First-principles data

Li + Y system (two neutral atoms in free space), energies in the center-of-mass system, classical scattering by the repulsive branch of the lowest state identified by scalar-relativistic ωB97M-V (remark: not checked against measurements) => momentum-transfer cross section (at 100 eV) 2.09 Å², momentum-transfer cross section (at 300 eV) 1.04 Å², momentum-transfer cross section (at 1000 eV) 0.429 Å², momentum-transfer cross section (at 3000 eV) 0.156 Å²
N + P system (two neutral atoms in free space), energies in the center-of-mass system, classical scattering by the repulsive branch of the lowest state identified by scalar-relativistic LDA (remark: not checked against measurements) => momentum-transfer cross section (at 100 eV) 1.98 Å², momentum-transfer cross section (at 300 eV) 1.03 Å², momentum-transfer cross section (at 1000 eV) 0.426 Å², momentum-transfer cross section (at 3000 eV) 0.165 Å²
Cu + Sn system (two neutral atoms in free space), energies in the center-of-mass system, classical scattering by the repulsive branch of the lowest state identified by scalar-relativistic PBE0 (remark: not checked against measurements) => momentum-transfer cross section (at 100 eV) 4.35 Å², momentum-transfer cross section (at 300 eV) 2.81 Å², momentum-transfer cross section (at 1000 eV) 1.52 Å², momentum-transfer cross section (at 3000 eV) 0.810 Å²
Y + Lu system (two neutral atoms in free space), energies in the center-of-mass system, classical scattering by the repulsive branch of the lowest state identified by scalar-relativistic PBE0 (remark: not checked against measurements) => momentum-transfer cross section (at 100 eV) 4.98 Å², momentum-transfer cross section (at 300 eV) 3.19 Å², momentum-transfer cross section (at 1000 eV) 1.81 Å², momentum-transfer cross section (at 3000 eV) 1.01 Å²
H + S system (two neutral atoms in free space), energies in the center-of-mass system, classical scattering by the repulsive branch of the lowest state identified by scalar-relativistic MP2 (remark: not checked against measurements) => momentum-transfer cross section (at 100 eV) 0.737 Å², momentum-transfer cross section (at 300 eV) 0.285 Å², momentum-transfer cross section (at 1000 eV) 0.0786 Å², momentum-transfer cross section (at 3000 eV) 0.0201 Å²
Cd + Sb system (two neutral atoms in free space), energies in the center-of-mass system, classical scattering by the repulsive branch of the lowest state identified by scalar-relativistic CCSD(T) (remark: not checked against measurements) => momentum-transfer cross section (at 100 eV) 5.44 Å², momentum-transfer cross section (at 300 eV) 3.59 Å²
an isolated pair of neutral Mn and La atoms, lowest electronic state found, classical scattering by the repulsive part of the potential, by centre-of-mass energy by scalar-relativistic MP2 (remark: not checked against measurements; less sure, as one determinant describes the pair poorly; far from CCSD(T), as second order isn't enough) => momentum-transfer cross section (at 100 eV) 4.04 Å², momentum-transfer cross section (at 300 eV) 2.66 Å², momentum-transfer cross section (at 1000 eV) 1.50 Å², momentum-transfer cross section (at 3000 eV) 0.795 Å²
Ca + Se system (two neutral atoms in free space), energies in the center-of-mass system, classical scattering by the repulsive branch of the lowest state identified by scalar-relativistic r2SCAN (remark: not checked against measurements) => momentum-transfer cross section (at 100 eV) 4.03 Å², momentum-transfer cross section (at 300 eV) 2.37 Å², momentum-transfer cross section (at 1000 eV) 1.15 Å², momentum-transfer cross section (at 3000 eV) 0.567 Å²
Ge + Hf system (two neutral atoms in free space), energies in the center-of-mass system, classical scattering by the repulsive branch of the lowest state identified by scalar-relativistic PBE0 (remark: not checked against measurements) => momentum-transfer cross section (at 100 eV) 4.56 Å², momentum-transfer cross section (at 300 eV) 2.91 Å², momentum-transfer cross section (at 1000 eV) 1.65 Å², momentum-transfer cross section (at 3000 eV) 0.927 Å²
Rb + Pd system (two neutral atoms in free space), energies in the center-of-mass system, classical scattering by the repulsive branch of the lowest state identified by scalar-relativistic Hartree-Fock (remark: not checked against measurements) => momentum-transfer cross section (at 100 eV) 4.69 Å², momentum-transfer cross section (at 300 eV) 3.04 Å², momentum-transfer cross section (at 1000 eV) 1.73 Å², momentum-transfer cross section (at 3000 eV) 0.899 Å²
an isolated pair of neutral Na and Tc atoms, lowest electronic state found, classical scattering by the repulsive part of the potential, by centre-of-mass energy by scalar-relativistic LDA (remark: not checked against measurements) => momentum-transfer cross section (at 100 eV) 3.36 Å², momentum-transfer cross section (at 300 eV) 1.92 Å², momentum-transfer cross section (at 1000 eV) 0.955 Å², momentum-transfer cross section (at 3000 eV) 0.451 Å²
Fe + Ru system (two neutral atoms in free space), energies in the center-of-mass system, classical scattering by the repulsive branch of the lowest state identified by scalar-relativistic ωB97M-V (remark: not checked against measurements) => momentum-transfer cross section (at 100 eV) 3.60 Å², momentum-transfer cross section (at 300 eV) 2.36 Å², momentum-transfer cross section (at 1000 eV) 1.36 Å², momentum-transfer cross section (at 3000 eV) 0.730 Å²
Tc + Te system (two neutral atoms in free space), energies in the center-of-mass system, classical scattering by the repulsive branch of the lowest state identified by scalar-relativistic PBE0 (remark: not checked against measurements) => momentum-transfer cross section (at 100 eV) 5.46 Å², momentum-transfer cross section (at 300 eV) 3.49 Å², momentum-transfer cross section (at 1000 eV) 1.92 Å², momentum-transfer cross section (at 3000 eV) 1.05 Å²
Te + Re system (two neutral atoms in free space), energies in the center-of-mass system, classical scattering by the repulsive branch of the lowest state identified by scalar-relativistic LDA (remark: not checked against measurements) => momentum-transfer cross section (at 100 eV) 5.65 Å², momentum-transfer cross section (at 300 eV) 3.70 Å², momentum-transfer cross section (at 1000 eV) 2.13 Å², momentum-transfer cross section (at 3000 eV) 1.20 Å²
C + Rh system (two neutral atoms in free space), energies in the center-of-mass system, classical scattering by the repulsive branch of the lowest state identified by scalar-relativistic LDA (remark: not checked against measurements) => momentum-transfer cross section (at 100 eV) 2.25 Å², momentum-transfer cross section (at 300 eV) 1.42 Å², momentum-transfer cross section (at 1000 eV) 0.692 Å², momentum-transfer cross section (at 3000 eV) 0.305 Å²
an isolated pair of neutral Co and Nb atoms, lowest electronic state found, classical scattering by the repulsive part of the potential, by centre-of-mass energy by scalar-relativistic PBE0 (remark: not checked against measurements) => momentum-transfer cross section (at 100 eV) 3.56 Å², momentum-transfer cross section (at 300 eV) 2.33 Å², momentum-transfer cross section (at 1000 eV) 1.35 Å², momentum-transfer cross section (at 3000 eV) 0.717 Å²
an isolated pair of neutral Cr and In atoms, lowest electronic state found, classical scattering by the repulsive part of the potential, by centre-of-mass energy by scalar-relativistic r2SCAN (remark: not checked against measurements) => momentum-transfer cross section (at 100 eV) 4.48 Å², momentum-transfer cross section (at 300 eV) 2.68 Å², momentum-transfer cross section (at 1000 eV) 1.42 Å², momentum-transfer cross section (at 3000 eV) 0.750 Å²
Si + Ar system (two neutral atoms in free space), energies in the center-of-mass system, classical scattering by the repulsive branch of the lowest state identified by scalar-relativistic ωB97M-V (remark: not checked against measurements) => momentum-transfer cross section (at 100 eV) 3.36 Å², momentum-transfer cross section (at 300 eV) 1.77 Å², momentum-transfer cross section (at 1000 eV) 0.766 Å², momentum-transfer cross section (at 3000 eV) 0.323 Å²
Fe + Pb system (two neutral atoms in free space), energies in the center-of-mass system, classical scattering by the repulsive branch of the lowest state identified by scalar-relativistic LDA (remark: not checked against measurements) => momentum-transfer cross section (at 100 eV) 4.71 Å², momentum-transfer cross section (at 300 eV) 2.99 Å², momentum-transfer cross section (at 1000 eV) 1.66 Å², momentum-transfer cross section (at 3000 eV) 0.916 Å²
S + Co system (two neutral atoms in free space), energies in the center-of-mass system, classical scattering by the repulsive branch of the lowest state identified by scalar-relativistic MP2 (remark: not checked against measurements; far from CCSD(T), as second order isn't enough) => momentum-transfer cross section (at 100 eV) 2.80 Å², momentum-transfer cross section (at 300 eV) 1.75 Å², momentum-transfer cross section (at 1000 eV) 0.909 Å²
Ar + Se system (two neutral atoms in free space), energies in the center-of-mass system, classical scattering by the repulsive branch of the lowest state identified by scalar-relativistic r2SCAN (remark: not checked against measurements) => momentum-transfer cross section (at 100 eV) 3.91 Å², momentum-transfer cross section (at 300 eV) 2.30 Å², momentum-transfer cross section (at 1000 eV) 1.11 Å², momentum-transfer cross section (at 3000 eV) 0.539 Å²
an isolated pair of neutral Ca and Cr atoms, lowest electronic state found, classical scattering by the repulsive part of the potential, by centre-of-mass energy by scalar-relativistic ωB97M-V (remark: not checked against measurements) => momentum-transfer cross section (at 100 eV) 3.15 Å², momentum-transfer cross section (at 300 eV) 1.84 Å², momentum-transfer cross section (at 1000 eV) 0.968 Å², momentum-transfer cross section (at 3000 eV) 0.457 Å²
free pair of neutral hydrogen atoms, energies in the center-of-mass system, classical scattering by the repulsive branch of the lowest state identified by scalar-relativistic r2SCAN (remark: not checked against measurements) => momentum-transfer cross section (at 100 eV) 0.0536 Å²
Si + Ti system (two neutral atoms in free space), energies in the center-of-mass system, classical scattering by the repulsive branch of the lowest state identified by scalar-relativistic PBE0 (remark: not checked against measurements) => momentum-transfer cross section (at 100 eV) 3.16 Å², momentum-transfer cross section (at 300 eV) 1.83 Å², momentum-transfer cross section (at 1000 eV) 0.807 Å², momentum-transfer cross section (at 3000 eV) 0.359 Å²